Simulation summary

Crystal	System	Method	Remark	Baseline mean ICOHP per surviving Au–Au back bond, prior to modification, surface Au that goes on to bond 1 added S [eV]	ICOHP_avg,after of retained Au–Au back bonds for surface Au coordinated by 1 added S [eV]
Au(100) + 11.9 S/nm² (adsorbed on the bare surface)	1.34 nm² slab cell	r2SCAN+rVV10	a rebuilt layer, which a real surface needn't reach; from a provisional projection	-0.67	-0.71